Computed values

crystal & space group & functional & orientationally averaged effective hole mass (harmonic average) [mₑ] \\
\hline
ZrSn$_{2}$S$_{3}$Se$_{3}$ & P3m1, No. 156 & r²SCAN+D3(BJ) & 0.357 \\